Simulation summary

SnCaSr(112) surface (#62) by r²SCAN -> surface energy γ 0.7 J/m²
cubic perovskite strontium cobaltite(221) surface by r²SCAN -> surface energy γ 1.0 J/m²
MnBiCa2O6(112) surface (#14) by r²SCAN -> surface energy γ 0.7 J/m²
chalcopyrite CuBSe2(102) surface (#122) by r²SCAN -> surface energy γ 0.4 J/m²
DyMn6GaGe5 (P-6m2), (11-21) surface by r²SCAN -> surface energy γ 1.4 J/m²
CaTcO3 (Pnma), (121) surface by r²SCAN -> surface energy γ 1.6 J/m²
Al12AuY4(100) surface (#229) by r²SCAN -> surface energy γ 1.3 J/m²
AlGa2Fe6(11-2) surface (#12) by r²SCAN -> surface energy γ 1.9 J/m²
NiFeSi(112) surface (#62) by r²SCAN -> surface energy γ 2.0 J/m²
Al2Au7Ag(110) surface (#139) by r²SCAN -> surface energy γ 0.9 J/m²
ZrNa2Ge2O7(110) surface (#2) by r²SCAN -> surface energy γ 0.9 J/m²
VTiGeC(10-11) surface (#164) by r²SCAN -> surface energy γ 2.1 J/m²